| compound | symmetry | method | remark | result |
|---|---|---|---|---|
| Ti₄Nb₅Cu | R-3m | r2SCAN meta-GGA | - | maximum local magnetic moment 0.43 Bohr magnetons; magnetization 0.00 T; magnitude of the spin polarization at the Fermi level 0.0 % |
| Pb₃(CO₃)₂F₂ | C2 | r²SCAN+rVV10 | - | average volume per atom 14.2 A^3/atom |
| FeCrSe2 | P-3m1 | r2SCAN meta-GGA | - | E_form -0.49 eV per atom |
| In₄VF₇ | Cm | r²SCAN+U | the magnetic order is undecided | magnetic moment per atom 0.17 μB per atom |